Calculated properties

MnCa$_3$O$_4$ (C2/m) was studied in r²SCAN+U, where its B$_0$ equals 125 GPa. Within r2SCAN, Zn$_4$Ni$_2$Y$_3$ (C2/m) is found to have a B$_0$ of 80 GPa.